First-principles data

YCu3Au2 (R3m, no. 160)
functional: r2SCAN
volume: 15.9 Å3/atom

Ti2W3N5 (Ama2, no. 40)
functional: PBEsol
volume: 9.7 Å3/atom